At the PBEsol on HSE06 geometries level, a defect pair of Sc incorporated on the Al sublattice and the N self-interstitial in wurtzite aluminium nitride (P6_3mc, No. 186) (charge +1, spin 1, about Cs symmetry, nucleus: Al with 4 N at 1.84 to 1.91 Å, 2.6 Å from the atom with the most spin, mean of 2 alike) (remark: the isotropic part lacks core polarization) shows an isotropic component of the aluminum-27 hyperfine interaction of 29.1 MHz and a ²⁷Al anisotropic hyperfine constant b (A∥ = a + 2b) of 4.59 MHz.